Calculated properties

optPBE-vdW run on A15 Mo3Ge, Sb_Ge, site fraction 1/8 finished: density of states within about 0.4 eV of the Fermi level = 0.545 states/eV per atom
HSE12s run on B2 MnPd (space group Pm-3m), Cr substituting for Mn, 1 in 16 finished: density of states within about 0.4 eV of the Fermi level = 0.354 states/eV per atom, spin polarisation near the Fermi level = -0.82 %, net spin moment of the cell = 0.221 μB, largest spin moment on one atom = 4.650 μB
DFT-PBEsol run on Ba2Au2Sn (space group Immm, No. 71), (100) face, film 9.5 angstroms in thickness finished: work function = 2.87 eV
DFT-r2SCAN run on MgAlGaO4 (space group Cm, No. 8) finished: volume = 9.8 Å³ per atom
DFT (LDA) run on Y6As2SbBi3 (space group P-1), neutral Y vacancy (next to 3 As and 3 Bi), 36-atom cell, from the pure elements (remark: doubtful: it includes the strain energy of another functional's geometry) finished: formation energy = 4.80 eV
DFT-r2SCAN run on La3Ru (space group Pnma, No. 62), Os_Ru, site fraction 1/8 finished: density of states within about 0.4 eV of the Fermi level = 1.067 states/eV per atom
r2SCAN+SOC run on HfTi2V2N5 (space group I4/mmm, No. 139), (110) face, film 8.5 angstroms in thickness (remark: doubtful: it includes the strain energy of another functional's geometry) finished: surface energy = 1.30 J/m²
DFT-r2SCAN run on CaLaCo4As4 (space group P4/mmm, No. 123), (101) face, film 7.4 angstroms in thickness (remark: doubtful) finished: surface energy = 1.08 J/m²
DFT (LDA) run on SrMgSi (space group Pnma, No. 62), (100) face, film 11.6 angstroms in thickness finished: work function = 4.28 eV
GAM run on Zr2Sn (space group I4/mmm) finished: density of states within about 0.2 eV of the Fermi level = 0.704 states/eV per atom, mean Fermi velocity = 2.774 10⁵ m/s
vdW-DF run on Sc3Ru2Ir (space group P-3m1, No. 164), (10-10) face, film 11.7 angstroms in thickness (remark: doubtful: it includes the strain energy of another functional's geometry) finished: surface energy = 2.12 J/m²
DFT-HSE06 run on ScAuSnS2Se (space group Cmcm, No. 63), As_Se, site fraction 1/6 finished: calculated widest gap near the Fermi level = 0.402 eV, calculated gap between filled and empty levels = 0.000 eV
DFT (LDA) run on KNa2Au3C6 (space group C2/m, No. 12) finished: mean electron effective mass = 0.31 electron masses
SG4 run on BaCuAs (space group P63/mmc, No. 194), As_Cu^{0}, 24-atom cell, chemical potentials of the pure elements (remark: doubtful: it includes the strain energy of another functional's geometry) finished: formation energy = -0.23 eV
WC run on ordered Hg0.125Zn0.875Se (space group Pm, No. 6), V_Zn^{0} (site 7 of 7), simulation box of 32 atoms finished: calculated widest gap near the Fermi level = 0.978 eV, calculated gap between filled and empty levels = 0.000 eV
MACE-MPA-0 (machine-learned potential) run on CaRuRhC2 (space group I-4m2, No. 119), Ag_Ru, site fraction 1/5 finished: substitution energy = 2.24 eV